{"formula": "Al2YInN4", "sg": "P3m1, #156", "xc": "GGA-PBE", "θD from elastic constants [K]": 432.9}